Simulation summary

| formula | case | method | remark | Zn 2p core-level binding energy shift relative to the Zn average in the defect-free film [eV] |
|---|---|---|---|---|
| a-InGaZnO4 at a low density of 5.24 g/cm³ | Zn atom (neighbours O at 1.89, 1.90 and 1.99 Å; nearest metal In at 3.30 Å; 2.07 Å from the defect) at an O vacancy (charge +2; the missing O was bonded to 1 Ga and 2 Zn; nearest metals Zn at 2.1 Å, Zn at 3.1 Å, Zn at 3.3 Å, Zn at 3.4 Å and In at 3.4 Å) | HSE06 ΔSCF on r²SCAN geometries | not checked against measurements; a learned potential made the glass; includes a lasting rearrangement of the glass; without the cell's charged background, about 0.2 eV higher per unit of positive charge | 1.35 |